First-principles data

Al6TeO12 [R-3, no. 148]; SevenNet-l3i5 (machine-learned potential); c44: 133.8 GPa; ν_VRH: 0.279; vL (polycrystal): 8.636 km/s; transverse wave speed cT in a polycrystalline solid: 4.778 km/s; Debye temperature from elastic constants: 752.9 K
CaSbAsO6 [P312]; PET-OMAD-S+D3(BJ) (machine-learned potential); c44: 52.12 GPa; ν_VRH: 0.276; vL (polycrystal): 6.305 km/s; transverse wave speed cT in a polycrystalline solid: 3.506 km/s; Debye temperature from elastic constants: 503.7 K
Pb3HgSe2Te2 [R-3m]; GFN1-xTB (tight binding); c44: 79.13 GPa; ν_VRH: 0.301; vL (polycrystal): 3.841 km/s; transverse wave speed cT in a polycrystalline solid: 2.048 km/s; Debye temperature from elastic constants: 226.5 K
ordered Sr0.5Ca0.5O [R-3m, no. 166]; PET-OMat-S+D3(BJ) (machine-learned potential); c44: 69.93 GPa; ν_VRH: 0.233; vL (polycrystal): 6.574 km/s; transverse wave speed cT in a polycrystalline solid: 3.881 km/s; Debye temperature from elastic constants: 514.3 K
B3N2P [I-4m2, no. 119]; PET-MAD-S 1.6 (machine-learned potential); c44: 303.4 GPa; ν_VRH: 0.174; hardness (Vickers, empirical estimate): 31.72 GPa; vL (polycrystal): 12.63 km/s; transverse wave speed cT in a polycrystalline solid: 7.937 km/s; Debye temperature from elastic constants: 1324 K
HfTiCu [I4mm, no. 107]; PET-MAD-S 1.6 (machine-learned potential); c44: 81.89 GPa; ν_VRH: 0.299; vL (polycrystal): 4.361 km/s; transverse wave speed cT in a polycrystalline solid: 2.334 km/s; Debye temperature from elastic constants: 302.7 K
GaAlAsSb [P3m1, no. 156]; PET-OMAD-S (machine-learned potential); c44: 25.36 GPa; ν_VRH: 0.272; hardness (Vickers, empirical estimate): 4.509 GPa; vL (polycrystal): 4.476 km/s; transverse wave speed cT in a polycrystalline solid: 2.506 km/s; Debye temperature from elastic constants: 281.7 K
KNaAl2Si2 [P4mm, no. 99]; MACE-MPA-0 (machine-learned potential); c44: 15.36 GPa; ν_VRH: 0.276; vL (polycrystal): 5.306 km/s; transverse wave speed cT in a polycrystalline solid: 2.952 km/s; Debye temperature from elastic constants: 344.6 K
BaIrSnO6 [P312]; HSE06 (remark: not the ground state); c44: 31.93 GPa; maximum spin magnetic moment on a single atom: 1.391 Bohr magnetons; ν_VRH: 0.323; vL (polycrystal): 4.714 km/s; transverse wave speed cT in a polycrystalline solid: 2.410 km/s; Debye temperature from elastic constants: 320.9 K
BaCaAuAg [F-43m, no. 216]; HSE06; c44: 6.13 GPa; ν_VRH: 0.370; vL (polycrystal): 2.527 km/s; transverse wave speed cT in a polycrystalline solid: 1.149 km/s; Debye temperature from elastic constants: 124.3 K
VCoSi [F-43m, no. 216]; AM05; c44: 119.9 GPa; ν_VRH: 0.267; vL (polycrystal): 7.788 km/s; transverse wave speed cT in a polycrystalline solid: 4.390 km/s; Debye temperature from elastic constants: 621.8 K
YCd2AsO6 [R3, no. 146]; SevenNet-0 (machine-learned potential); c44: 67.91 GPa; ν_VRH: 0.307; vL (polycrystal): 5.894 km/s; transverse wave speed cT in a polycrystalline solid: 3.108 km/s; Debye temperature from elastic constants: 444.4 K
CaIrRuGe2 [I-4m2, no. 119]; PET-OMat-S (machine-learned potential); c44: 49.68 GPa; ν_VRH: 0.280; vL (polycrystal): 4.654 km/s; transverse wave speed cT in a polycrystalline solid: 2.574 km/s; Debye temperature from elastic constants: 323.1 K
antiperovskite Li3OBr; PBEsol; c44: 47.41 GPa; ν_VRH: 0.204; vL (polycrystal): 5.768 km/s; transverse wave speed cT in a polycrystalline solid: 3.519 km/s; Debye temperature from elastic constants: 502.5 K
CaSnSe2 [P4/mmm]; LDA; c44: 16.42 GPa; ν_VRH: 0.276; vL (polycrystal): 4.389 km/s; transverse wave speed cT in a polycrystalline solid: 2.443 km/s; Debye temperature from elastic constants: 276.6 K
Ti2ZnGa [I4/mmm, no. 139]; MACE-MPA-0 (machine-learned potential); c44: 106.3 GPa; ν_VRH: 0.276; vL (polycrystal): 5.768 km/s; transverse wave speed cT in a polycrystalline solid: 3.210 km/s; Debye temperature from elastic constants: 425.7 K
SrInN [P4/nmm, no. 129]; MACE-MPA-0 (machine-learned potential); c44: 34.71 GPa; ν_VRH: 0.250; vL (polycrystal): 4.050 km/s; transverse wave speed cT in a polycrystalline solid: 2.340 km/s; Debye temperature from elastic constants: 279.0 K
CaAg2La [Fm-3m, no. 225]; r2SCAN; c44: 22.71 GPa; ν_VRH: 0.323; vL (polycrystal): 3.512 km/s; transverse wave speed cT in a polycrystalline solid: 1.795 km/s; Debye temperature from elastic constants: 201.2 K
Zr2AgSi [P4/mmm]; PET-MAD-S 1.6 (machine-learned potential); c44: 58.86 GPa; ν_VRH: 0.402; vL (polycrystal): 4.547 km/s; transverse wave speed cT in a polycrystalline solid: 1.845 km/s; Debye temperature from elastic constants: 235.2 K
Ga7N2P4As [R3m, no. 160]; MACE-MPA-0 (machine-learned potential); c44: 36.24 GPa; ν_VRH: 0.300; hardness (Vickers, empirical estimate): 5.719 GPa; vL (polycrystal): 5.398 km/s; transverse wave speed cT in a polycrystalline solid: 2.883 km/s; Debye temperature from elastic constants: 361.8 K
SrCaZrPbO6 [R3, no. 146]; r2SCAN; c44: 66.50 GPa; highest Gamma-point phonon wavenumber of the calculated cell: 710.4 cm-1; ν_VRH: 0.295; vL (polycrystal): 6.046 km/s; transverse wave speed cT in a polycrystalline solid: 3.262 km/s; Debye temperature from elastic constants: 449.4 K
YCuOS [R-3m]; SevenNet-l3i5 (machine-learned potential); c44: 45.37 GPa; ν_VRH: 0.327; vL (polycrystal): 5.798 km/s; transverse wave speed cT in a polycrystalline solid: 2.941 km/s; Debye temperature from elastic constants: 392.7 K
Mg2RuSn [P6_3/mmc, no. 194]; MACE-MPA-0 (machine-learned potential); c44: 33.23 GPa; ν_VRH: 0.324; vL (polycrystal): 4.548 km/s; transverse wave speed cT in a polycrystalline solid: 2.320 km/s; Debye temperature from elastic constants: 286.2 K
VPd2Ag [P4/mmm]; PET-OMat-S (machine-learned potential); c44: 68.74 GPa; ν_VRH: 0.331; vL (polycrystal): 4.468 km/s; transverse wave speed cT in a polycrystalline solid: 2.246 km/s; Debye temperature from elastic constants: 301.7 K